We ran SevenNet-l3i5 (machine-learned potential) on rhombohedral BaSrTi2O6 [#160] and found that its cell volume per atom is 13.0 Å³/atom.